Calculated properties

* gaseous SiF2Br, name: bromodifluorosilyl radical: binary-encounter-Bethe (BEB) theory on G0W0 levels//ωB97X-D3(BJ) (remark: this method missed its lab check) peak total electron-impact ionisation cross-section 8.66 Å²
* gaseous PH2(SiMe3), name: (trimethylsilyl)phosphine: binary-encounter-Bethe (BEB) theory on G0W0 levels//ωB97X-D3(BJ) (remark: this method missed its lab check) peak total electron-impact ionisation cross-section 18.0 Å²
* gaseous GeEt, name: ethylgermanium: binary-encounter-Bethe (BEB) theory on G0W0 levels//ωB97X-D3(BJ) (remark: this method missed its lab check) peak total electron-impact ionisation cross-section 10.7 Å²
* gaseous Zr(SiH3)(NMe2)3, name: tris(dimethylamido)(silyl)zirconium: binary-encounter-Bethe (BEB) theory on G0W0 levels//ωB97X-D3(BJ) (remark: not checked against measurements) peak total electron-impact ionisation cross-section 36.6 Å², electron ionization (EI) cross-section peak energy 69 eV
* gaseous InCl2(iPr-amd), name: dichloro(N,N'-diisopropylacetamidinato)indium: binary-encounter-Bethe (BEB) theory on G0W0 levels//ωB97X-D3(BJ) (remark: this method missed its lab check) peak total electron-impact ionisation cross-section 37.1 Å²
* gaseous GaCl(NMe3), name: chloro(trimethylamine)gallium: binary-encounter-Bethe (BEB) theory on Hartree-Fock orbitals with an ωB97M-V threshold (remark: this method missed its lab check) peak total electron-impact ionisation cross-section 16.8 Å²
* gaseous Si(SiH3)F, name: fluoro(silyl)silicon: binary-encounter-Bethe (BEB) theory on G0W0 levels//ωB97X-D3(BJ) (remark: this method missed its lab check) peak total electron-impact ionisation cross-section 9.20 Å²
* gaseous SeHEt, name: ethylhydridoselenium: binary-encounter-Bethe (BEB) theory on Hartree-Fock orbitals with an ωB97M-V threshold (remark: this method missed its lab check) peak total electron-impact ionisation cross-section 10.2 Å²
* gaseous SiCl(NMe2)2, name: chlorobis(dimethylamido)silicon: binary-encounter-Bethe (BEB) theory on G0W0 levels//ωB97X-D3(BJ) (remark: this method missed its lab check) peak total electron-impact ionisation cross-section 23.9 Å²
* gaseous AsOF2, name: difluorooxoarsenic: binary-encounter-Bethe (BEB) theory on Hartree-Fock orbitals with an ωB97M-V threshold (remark: this method missed its lab check; its ionization threshold is unsure) peak total electron-impact ionisation cross-section 5.64 Å²
* gaseous CoCl2(NH2), name: amidodichlorocobalt: binary-encounter-Bethe (BEB) theory on G0W0 levels//ωB97X-D3(BJ) (remark: not checked against measurements) peak total electron-impact ionisation cross-section 12.4 Å², electron ionization (EI) cross-section peak energy 84 eV
* gaseous GaEt2, name: diethylgallium: binary-encounter-Bethe (BEB) theory on Hartree-Fock orbitals with an ωB97M-V threshold (remark: this method missed its lab check) peak total electron-impact ionisation cross-section 14.8 Å²